Computed values

We ran DFT (PBEsol) on the band of the Si-O stretch of O bonded to Ge and Si (mixed with the bend of OH bonded to Ge; Ge-O stretch of O bonded to Ge and Si; 2 modes per cell) at the reacting site before the step Ge-O-H* + Hf(NMe2)4 → Ge-O-Hf(NMe2)3* + HNMe2 (earlier: GeCl4 binds at O-H and loses Cl as HCl, then H2O replaces the grafted group's Cl with OH, releasing HCl (three times)) on α-cristobalite SiO2(101) with 4.9 single silanols per nm² (1.6 nm² cell) (remark: not checked against measurements; rough, from few k-points) and found that its infrared intensity (per cell, summed over both in-plane directions) is 330 km/mol. When W at the Hf position complexed with Lu at the Hf position in m-hafnium(IV) oxide (charge -1, spin 1, about C1 symmetry, nucleus: Lu with 7 O at 2.15 to 2.35 Å, part of the defect, 3.3 Å from the atom with the most spin) is calculated with r2SCAN on HSE06 geometries, the net spin on the atom (in its Voronoi cell) is 0.002 electrons.